DFT results

ZrSiSe (space group P4/nmm, #129) was studied in r2SCAN+rVV10, where its formation enthalpy equals -1.2 eV per atom.
NbCsS₃ (space group P6₃mc, #186) was studied in r2SCAN+rVV10, where its formation enthalpy equals -1.3 eV per atom.